DFT results

When intermetallic La3Ru2Cu (space group P4/mmm) is calculated with r²SCAN, the first-neighbor distance r(La–Ru) is 3.01 Å and the first-neighbor distance r(La–Cu) is 3.19 Å.

When intermetallic IrPdIn2 (space group P4/mmm) is calculated with r²SCAN, the first-neighbor distance r(Ir–In) is 2.81 Å and the first-neighbor distance r(Pd–In) is 2.81 Å.

We ran r2SCAN+rVV10 on Ba8AuAs5 (space group I-4) and found that its first-neighbor distance r(Ba–As) is 3.23 Å and its first-neighbor distance r(Ba–Au) is 3.43 Å.

When intermetallic BaCa3Ga2 (space group Cmmm) is calculated with r²SCAN, the first-neighbor distance r(Ca–Ga) is 3.05 Å and the first-neighbor distance r(Ba–Ga) is 3.81 Å.

When intermetallic Tb2Ni2In (space group P4/mbm) is calculated with r²SCAN, the minimum Ni–Ni interatomic distance is 2.46 Å, the first-neighbor distance r(Tb–Ni) is 2.81 Å and the first-neighbor distance r(Ni–In) is 2.95 Å.

When the scandium cobalt germanide ScCoGe (space group P-62m) is calculated with r²SCAN, the first-neighbor distance r(Co–Ge) is 2.45 Å and the first-neighbor distance r(Sc–Ge) is 2.72 Å.

We ran r²SCAN on intermetallic Li4MgPt2Zn (space group P-4m2) and found that its minimum Li–Li interatomic distance is 2.58 Å, its first-neighbor distance r(Li–Zn) is 2.58 Å, its first-neighbor distance r(Li–Pt) is 2.61 Å and its first-neighbor distance r(Mg–Pt) is 2.70 Å.

When the lithium nickel actinium fluoride LiNiAcF6 (space group P312) is calculated with r2SCAN+U, the first-neighbor distance r(Ni–F) is 2.00 Å, the first-neighbor distance r(Li–F) is 2.02 Å and the first-neighbor distance r(Ac–F) is 2.44 Å.

We ran r²SCAN on intermetallic AgSn5 (space group Cmmm) and found that its first-neighbor distance r(Ag–Sn) is 2.96 Å and its minimum Sn–Sn interatomic distance is 3.20 Å.

We ran r²SCAN on the scandium nickel iridium silicide ScNiIrSi3 (space group I4/mmm) and found that its first-neighbor distance r(Ni–Si) is 2.22 Å, its first-neighbor distance r(Ir–Si) is 2.38 Å and its first-neighbor distance r(Sc–Si) is 2.97 Å.

We ran r2SCAN+U on the magnesium cobalt manganese oxide Mg14CoMnO16 (space group P4/mmm) and found that its first-neighbor distance r(Mg–O) is 2.05 Å, its first-neighbor distance r(Co–O) is 2.11 Å and its first-neighbor distance r(Mn–O) is 2.11 Å.

When intermetallic PdBi (space group P2_1/c) is calculated with r²SCAN, the first-neighbor distance r(Pd–Bi) is 2.85 Å and the minimum Pd–Pd interatomic distance is 2.88 Å.

When the sodium promethium erbium sulfide Na3PmEr2S6 (space group C2/m) is calculated with r²SCAN, the first-neighbor distance r(Er–S) is 2.73 Å, the first-neighbor distance r(Pm–S) is 2.81 Å and the first-neighbor distance r(Na–S) is 2.87 Å.

When Y3Co4Si4 (space group I-43m) is calculated with r²SCAN, the first-neighbor distance r(Co–Si) is 2.22 Å and the first-neighbor distance r(Y–Si) is 2.90 Å.

When RbAgS2O8 (space group C2/m) is calculated with r²SCAN, the first-neighbor distance r(S–O) is 1.44 Å, the first-neighbor distance r(Ag–O) is 2.03 Å and the first-neighbor distance r(Rb–O) is 2.92 Å.

When intermetallic Ti2W7 (space group P-3m1) is calculated with r²SCAN, the minimum W–W interatomic distance is 2.67 Å and the first-neighbor distance r(Ti–W) is 2.73 Å.

When Li4SeO5 (space group C2/c) is calculated with r²SCAN, the first-neighbor distance r(Se–O) is 1.71 Å and the first-neighbor distance r(Li–O) is 1.93 Å.

When the thallium copper osmium bromide TlCuOsBr6 (space group P312) is calculated with r2SCAN+rVV10, the first-neighbor distance r(Os–Br) is 2.49 Å, the first-neighbor distance r(Cu–Br) is 2.59 Å and the first-neighbor distance r(Tl–Br) is 3.21 Å.

When the lead europium iodide PbEuI4 (space group C2/m) is calculated with r2SCAN+rVV10, the first-neighbor distance r(Eu–I) is 3.23 Å and the first-neighbor distance r(Pb–I) is 3.23 Å.

When the sodium thallium tin chloride Na2TlSn2Cl7 (space group Imm2) is calculated with r2SCAN+rVV10, the first-neighbor distance r(Sn–Cl) is 2.56 Å, the first-neighbor distance r(Na–Cl) is 2.79 Å and the first-neighbor distance r(Tl–Cl) is 3.22 Å.

When intermetallic Sr3In2Al (space group Pnma) is calculated with r²SCAN, the first-neighbor distance r(In–Al) is 2.79 Å, the first-neighbor distance r(Sr–Al) is 3.36 Å and the first-neighbor distance r(Sr–In) is 3.48 Å.

We ran r²SCAN on the potassium yttrium neptunium oxide K2YNpO6 (space group Fm-3m) and found that its first-neighbor distance r(Np–O) is 2.01 Å, its first-neighbor distance r(Y–O) is 2.25 Å and its first-neighbor distance r(K–O) is 3.01 Å.

We ran r2SCAN+U on V5O9B (space group Cmc2_1) and found that its first-neighbor distance r(B–O) is 1.35 Å and its first-neighbor distance r(V–O) is 1.84 Å.

When intermetallic Sr2Ir (space group Fm-3m) is calculated with r²SCAN, the first-neighbor distance r(Sr–Ir) is 3.12 Å.